First-principles data

We ran CCSD(T)//ωB97X-D3(BJ) on the gas-phase reaction WF6 + SiCl(OSiH3)3 → WClF5 + SiF(OSiH3)3 (second reactant: a molecular model of a chloride; surface modeled: silica) (remark: not checked against measurements) and found that its ΔH<sub>rxn</sub> at 298 K is -17.2 kJ/mol.

We ran r2SCAN-D4//PBE0-D3(BJ) on the gas-phase reaction Pt(MeCp)(CH3)3 → Pt(CH3)2 + cyclo[C(CH3)CH(CH3)CHCHCH] (remark: not checked against measurements) and found that its enthalpy of reaction at 298 K is 150.2 kJ/mol.

We ran CCSD(T)//ωB97X-D3(BJ) on the formation of RuH(SiH<sub>3</sub>)(CO)<sub>3</sub> from Ru(CO)<sub>3</sub> and SiH<sub>4</sub> by gas-phase oxidative addition (remark: the same calculation in ωB97M-V missed its lab check on transition metals' reaction enthalpies) and found that its ΔH<sub>rxn</sub> at 298 K is -160.7 kJ/mol.

We ran ωB97M-V//ωB97X-D3(BJ) on the gas-phase ligand exchange Al(CH3)2Cl + BH3 → AlH(CH3)Cl + BH2CH3 (remark: not checked against measurements) and found that its ΔH<sub>rxn</sub> at 298 K is -7.6 kJ/mol, its reaction Gibbs energy Δ<sub>r</sub>G at 100 °C and 1 bar is -14.6 kJ/mol, its reaction Gibbs energy Δ<sub>r</sub>G at 200 °C and 1 bar is -16.8 kJ/mol, its reaction Gibbs energy Δ<sub>r</sub>G at 300 °C and 1 bar is -18.9 kJ/mol and its reaction Gibbs energy Δ<sub>r</sub>G at 400 °C and 1 bar is -21.2 kJ/mol.

We ran r2SCAN-D4//PBE0-D3(BJ) on the gas-phase reaction Si(nPr)Cl3 + NH3 → SiCl3(NH2) + C3H8 and found that its enthalpy of reaction at 298 K is -53.0 kJ/mol.

We ran r2SCAN-D4//ωB97X-D3(BJ) on the gas-phase ligand exchange MoCl5 + Zn(C2H5)2 → Mo(C2H5)Cl4 + Zn(C2H5)Cl (remark: not checked against measurements) and found that its ΔH<sub>rxn</sub> at 298 K is -90.9 kJ/mol.

When the gas-phase reaction YH3 + H2O → YH2(OH) + H2 is calculated with r2SCAN-D4//PBE0-D3(BJ) (remark: not checked against measurements), the enthalpy of reaction at 298 K is -194.0 kJ/mol.

When the gas-phase reaction Ru(C2H5)Cp(CO) + SiH(OSiH3)3 → RuH(Si(OSiH3)3)(C2H5)Cp(CO) (second reactant: a molecular model of a hydride; surface modeled: silica) is calculated with PW6B95-D3(BJ)//ωB97X-D3(BJ) (remark: not checked against measurements; the bond is only partly broken in the product), the ΔH<sub>rxn</sub> at 298 K is -105.2 kJ/mol.

When the insertion reaction GeH<sub>4</sub> + SiCl<sub>2</sub> → GeH<sub>3</sub>SiHCl<sub>2</sub> in the gas phase is calculated with r2SCAN-D4//ωB97X-D3(BJ), the ΔH<sub>rxn</sub> at 298 K is -163.1 kJ/mol.

We ran CCSD(T)//ωB97X-D3(BJ) on the gas-phase ligand exchange SiH2Cl2 + AlI3 → SiH2ClI + AlClI2 (remark: not checked against measurements) and found that its ΔH<sub>rxn</sub> at 298 K is 7.5 kJ/mol.

We ran ωB97M(2)//PBE0-D3(BJ) on the gas-phase reaction PH2(NH2) → PH + NH3 (remark: not checked against measurements) and found that its enthalpy of reaction at 298 K is 195.1 kJ/mol.

When the gas-phase reaction Al(C2H5)2(EtCp) → Al(C2H5)(EtCp) + C2H5 is calculated with rev-vdW-DF2//PBE0-D3(BJ) (remark: not checked against measurements), the enthalpy of reaction at 298 K is 277.6 kJ/mol.